* lead(II) iodide (P6_3/mmc): rev-vdW-DF2 calculated band gap 1.94 eV [observed: PbI2 (P-3m1): band gap 2.55 eV]
* Ti17O24S10 (C2): DFT-r2SCAN calculated band gap 0.76 eV
* CsAg3O2 (P-3m1): DFT-HSE06 calculated band gap 2.57 eV
* KPH2Se2 (C2/c): DFT-HSE06 calculated band gap 3.51 eV
* Li5AgAs2 (P-4m2): DD-r2SCANH with spin-orbit coupling calculated band gap 1.74 eV
* cesium tungstate (Pnma): DFT-HSE06 calculated band gap 6.40 eV
* Ra3SnSe3S (Cmc21): DFT-HSE06 calculated band gap 2.65 eV
* ordered Rb0.5K0.5N3 (P4/nbm): DFT-r2SCAN calculated band gap 4.61 eV
* K2Mn2SbP (P4mm): DFT-HSE06 calculated band gap 1.47 eV
* Li3Au2I5 (C222): r2SCAN+rVV10 calculated band gap 2.39 eV
* NaLi2H3 (Immm): DFT-HSE06 calculated band gap 3.44 eV
* YSnAs2 (R-3m): r2SCAN+rVV10 calculated band gap 0.00 eV